{"formula": "Te1 Zr3", "sg": "I4̄", "xc": "r2SCAN", "formation energy per atom [eV per atom]": -0.58}